Computed values

Within HSE06 with spin–orbit coupling, electron carriers in S4 Si1 Sn1 Sr1 in P21/m, no. 11 is found to have a Seebeck coefficient at 600 K and a carrier concentration of 1e+18 cm⁻³ of -644 μV/K, a Seebeck coefficient at 600 K and a carrier concentration of 1e+19 cm⁻³ of -446 μV/K, a Seebeck coefficient at 600 K and a carrier concentration of 1e+20 cm⁻³ of -247 μV/K and a Seebeck coefficient at 600 K and a carrier concentration of 1e+21 cm⁻³ of -58 μV/K. Within r2SCAN with spin–orbit coupling, electron carriers in nickel rhodium arsenide NiRhAs in P4/nmm, no. 129 (remark: The undoped crystal's own electrons and holes change the coefficient by 10 μV/K or more up to 10²¹ per cm³ at 300 K, up to 10²¹ at 600 K and up to 10²¹ at 900 K, and the second set's often at heavier doping and lower temperature too. Those values hang on the overlap, and on giving electrons and holes the same relaxation time. r2SCAN can close a real gap. HSE06 gives these bands no gap) is found to have a Seebeck coefficient at 600 K and a carrier concentration of 1e+18 cm⁻³ of -10 μV/K, a Seebeck coefficient at 600 K and a carrier concentration of 1e+19 cm⁻³ of -10 μV/K, a Seebeck coefficient at 600 K and a carrier concentration of 1e+20 cm⁻³ of -10 μV/K and a Seebeck coefficient at 600 K and a carrier concentration of 1e+21 cm⁻³ of -9 μV/K. Electron carriers in potassium niobium fluoride KNbF6 in P42/mcm, no. 132 was studied in r2SCAN with spin–orbit coupling (remark: The electrons are so heavy that they may hop rather than move in bands, which the calculation assumes), where its Seebeck coefficient at 600 K and a carrier concentration of 1e+18 cm⁻³ equals -875 μV/K, its Seebeck coefficient at 600 K and a carrier concentration of 1e+19 cm⁻³ equals -677 μV/K, its Seebeck coefficient at 600 K and a carrier concentration of 1e+20 cm⁻³ equals -478 μV/K and its Seebeck coefficient at 600 K and a carrier concentration of 1e+21 cm⁻³ equals -277 μV/K. Electron carriers in Ba3 O5 Si1 in I4/mcm, no. 140 was studied in HSE06 with spin–orbit coupling, where its Seebeck coefficient at 600 K and a carrier concentration of 1e+18 cm⁻³ equals -731 μV/K, its Seebeck coefficient at 600 K and a carrier concentration of 1e+19 cm⁻³ equals -532 μV/K, its Seebeck coefficient at 600 K and a carrier concentration of 1e+20 cm⁻³ equals -335 μV/K and its Seebeck coefficient at 600 K and a carrier concentration of 1e+21 cm⁻³ equals -138 μV/K. Within hybrid DFT (HSE06), holes in HoP in Fm-3m is found to have a Seebeck coefficient at 600 K and a carrier concentration of 1e+18 cm⁻³ of -10 μV/K, a Seebeck coefficient at 600 K and a carrier concentration of 1e+19 cm⁻³ of -9 μV/K, a Seebeck coefficient at 600 K and a carrier concentration of 1e+20 cm⁻³ of -6 μV/K and a Seebeck coefficient at 600 K and a carrier concentration of 1e+21 cm⁻³ of 29 μV/K. Within HSE06 with spin–orbit coupling, electrons in Ag2ZnSnS4 in I-4 is found to have a Seebeck coefficient at 600 K and a carrier concentration of 1e+18 cm⁻³ of -372 μV/K, a Seebeck coefficient at 600 K and a carrier concentration of 1e+19 cm⁻³ of -186 μV/K and a Seebeck coefficient at 600 K and a carrier concentration of 1e+20 cm⁻³ of -60 μV/K. Valence-band holes in bismuth zinc oxide BiZnO3 in R3, no. 146 was studied in r2SCAN with spin–orbit coupling (remark: The undoped crystal's own electrons and holes change the coefficient by 10 μV/K or more up to 10¹⁸ per cm³ at 600 K and up to 10¹⁹ at 900 K, and the second set's often at heavier doping and lower temperature too. Those values, of which some even have their sign reversed, hang on the gap, and on giving electrons and holes the same relaxation time. r2SCAN usually makes a gap too narrow. HSE06 gives these bands a gap of 1.46 eV), where its Seebeck coefficient at 600 K and a carrier concentration of 1e+18 cm⁻³ equals 706 μV/K, its Seebeck coefficient at 600 K and a carrier concentration of 1e+19 cm⁻³ equals 575 μV/K, its Seebeck coefficient at 600 K and a carrier concentration of 1e+20 cm⁻³ equals 377 μV/K and its Seebeck coefficient at 600 K and a carrier concentration of 1e+21 cm⁻³ equals 179 μV/K. Within r2SCAN with spin–orbit coupling, electron carriers in zinc hafnium oxide ZnHfO3 in R-3c, no. 167 is found to have a Seebeck coefficient at 600 K and a carrier concentration of 1e+18 cm⁻³ of -471 μV/K, a Seebeck coefficient at 600 K and a carrier concentration of 1e+19 cm⁻³ of -277 μV/K and a Seebeck coefficient at 600 K and a carrier concentration of 1e+20 cm⁻³ of -110 μV/K. Within HSE06 with spin–orbit coupling, valence-band holes in half-Heusler HfPdSn in F-43m, no. 216 is found to have a Seebeck coefficient at 600 K and a carrier concentration of 1e+18 cm⁻³ of 341 μV/K, a Seebeck coefficient at 600 K and a carrier concentration of 1e+19 cm⁻³ of 446 μV/K, a Seebeck coefficient at 600 K and a carrier concentration of 1e+20 cm⁻³ of 257 μV/K and a Seebeck coefficient at 600 K and a carrier concentration of 1e+21 cm⁻³ of 88 μV/K. Within r2SCAN with spin–orbit coupling, valence-band holes in lithium beryllium antimonide LiBeSb in P63mc, no. 186 (remark: The undoped crystal's own electrons and holes change the coefficient by 10 μV/K or more up to 10¹⁸ per cm³ at 900 K, and the second set's often at heavier doping and lower temperature too. Those values hang on the gap, and on giving electrons and holes the same relaxation time. r2SCAN usually makes a gap too narrow. HSE06 gives these bands a gap of 1.12 eV) is found to have a Seebeck coefficient at 600 K and a carrier concentration of 1e+18 cm⁻³ of 472 μV/K, a Seebeck coefficient at 600 K and a carrier concentration of 1e+19 cm⁻³ of 282 μV/K and a Seebeck coefficient at 600 K and a carrier concentration of 1e+20 cm⁻³ of 127 μV/K. Valence-band holes in Ni1 P2 Se6 in C2, no. 5 was studied in r2SCAN with spin–orbit coupling (remark: The undoped crystal's own electrons and holes change the coefficient by 10 μV/K or more up to 10¹⁸ per cm³ at 300 K, up to 10²⁰ at 600 K and up to 10²¹ at 900 K, and the second set's often at heavier doping and lower temperature too. Those values, of which some even have their sign reversed, hang on the gap, and on giving electrons and holes the same relaxation time. r2SCAN usually makes a gap too narrow. HSE06 gives these bands a gap of 0.56 eV), where its Seebeck coefficient at 600 K and a carrier concentration of 1e+18 cm⁻³ equals 7 μV/K, its Seebeck coefficient at 600 K and a carrier concentration of 1e+19 cm⁻³ equals 55 μV/K, its Seebeck coefficient at 600 K and a carrier concentration of 1e+20 cm⁻³ equals 214 μV/K and its Seebeck coefficient at 600 K and a carrier concentration of 1e+21 cm⁻³ equals 130 μV/K. Within hybrid DFT (HSE06), valence-band holes in As1 Er1 O1 Zn1 in P4/nmm, no. 129 is found to have a Seebeck coefficient at 600 K and a carrier concentration of 1e+18 cm⁻³ of 685 μV/K, a Seebeck coefficient at 600 K and a carrier concentration of 1e+19 cm⁻³ of 487 μV/K, a Seebeck coefficient at 600 K and a carrier concentration of 1e+20 cm⁻³ of 290 μV/K and a Seebeck coefficient at 600 K and a carrier concentration of 1e+21 cm⁻³ of 106 μV/K. Valence-band holes in F6 Li2 Si1 in P321, no. 150 was studied in HSE06 with spin–orbit coupling (remark: The holes are so heavy that they may hop rather than move in bands, which the calculation assumes), where its Seebeck coefficient at 600 K and a carrier concentration of 1e+18 cm⁻³ equals 889 μV/K, its Seebeck coefficient at 600 K and a carrier concentration of 1e+19 cm⁻³ equals 690 μV/K, its Seebeck coefficient at 600 K and a carrier concentration of 1e+20 cm⁻³ equals 492 μV/K and its Seebeck coefficient at 600 K and a carrier concentration of 1e+21 cm⁻³ equals 293 μV/K. Within r2SCAN with spin–orbit coupling, electron carriers in cesium platinum chloride Cs2PtCl4 in P4/mmm, no. 123 is found to have a Seebeck coefficient at 600 K and a carrier concentration of 1e+18 cm⁻³ of -674 μV/K, a Seebeck coefficient at 600 K and a carrier concentration of 1e+19 cm⁻³ of -476 μV/K, a Seebeck coefficient at 600 K and a carrier concentration of 1e+20 cm⁻³ of -278 μV/K and a Seebeck coefficient at 600 K and a carrier concentration of 1e+21 cm⁻³ of -89 μV/K. Within r2SCAN with spin–orbit coupling, electron carriers in B2 La1 O6 Sc1 in R-3, no. 148 (remark: The electrons are so heavy that they may hop rather than move in bands, which the calculation assumes) is found to have a Seebeck coefficient at 600 K and a carrier concentration of 1e+18 cm⁻³ of -885 μV/K, a Seebeck coefficient at 600 K and a carrier concentration of 1e+19 cm⁻³ of -687 μV/K, a Seebeck coefficient at 600 K and a carrier concentration of 1e+20 cm⁻³ of -488 μV/K and a Seebeck coefficient at 600 K and a carrier concentration of 1e+21 cm⁻³ of -290 μV/K. Electron carriers in Ag2 Se1 Si1 Te2 in Cmc21, no. 36 was studied in HSE06 with spin–orbit coupling, where its Seebeck coefficient at 600 K and a carrier concentration of 1e+18 cm⁻³ equals -381 μV/K, its Seebeck coefficient at 600 K and a carrier concentration of 1e+19 cm⁻³ equals -205 μV/K, its Seebeck coefficient at 600 K and a carrier concentration of 1e+20 cm⁻³ equals -125 μV/K and its Seebeck coefficient at 600 K and a carrier concentration of 1e+21 cm⁻³ equals -71 μV/K.